| Compound | Symmetry | System | Functional | Remark | Result | experiment |
|---|---|---|---|---|---|---|
| Ca5 Ge10 Y4 | Amm2 | - | r²SCAN | - | enthalpy of formation -0.79 eV atom⁻¹ | - |
| Cu3 K3 Mo2 S7 | P2_1 | - | r²SCAN | - | net magnetic moment μ 0.00 μB per atom | - |
| MnC2H3PO6·2H2O | P2_1/c | - | r²SCAN+U+rVV10 | the magnetic order is undecided | net magnetic moment μ 0.00 μB per atom | - |
| Al8 H8 Mo3 N16 Nb1 | Pmm2 | - | r²SCAN | - | bulk modulus B 79 GPa | - |
| ordered In0.5Ga0.5AlO3 | C2/c | - | HSE | - | theoretical minimum direct band gap 3.54 eV; theoretical Eg^SOC 3.54 eV | - |
| B1 O4 V1 | C222_1 | - | r²SCAN | - | enthalpy of formation -2.48 eV atom⁻¹ | - |
| Zr3Al | Pm-3n | (221) surface | r²SCAN | - | surface energy σ 1.79 J m⁻² | - |
| O6 P4 | Cmcm | - | r²SCAN | - | theoretical minimum direct band gap 4.35 eV | - |
| La1 Pd3 Si1 | P4mm | - | r²SCAN | - | bulk modulus B 122 GPa | - |
| Ag23 Li1 O32 Ru1 Sb7 | C2 | - | r²SCAN | - | calculated density 7.49 g/cc; energy relative to competing phases 15 meV/atom; crystal binding energy relative to isolated atoms 3.64 eV atom⁻¹ | - |
| Al1 Nb1 Zn2 | P4_2/mmc | - | r²SCAN | - | average volume per atom 15.1 Å³/atom | - |
| Ac1 S4 Y2 | Cmcm | (0 2 3) slab | r²SCAN | - | E_vac − EF 3.37 eV | - |
| MgSiO3 | Pbcn | - | r²SCAN | - | shear modulus of elasticity 69 GPa; modulus of elasticity in tension 174 GPa | shear modulus = 63 GPa (protoenstatite, 298 K, isotropic average); MgSiO3 (phase not stated): Young's modulus = 90 GPa (ceramic) |
| O1 Zr3 | Imma | - | r²SCAN | - | enthalpy of formation -1.51 eV atom⁻¹ | - |
| As2 Ge1 O7 | P2_1/c | - | r²SCAN+rVV10 | - | net magnetic moment μ 0.00 μB per atom | - |
| As1 Mo13 Ta1 | P4/nmm | - | GGA-PBEsol | - | enthalpy of formation -0.04 eV atom⁻¹ | - |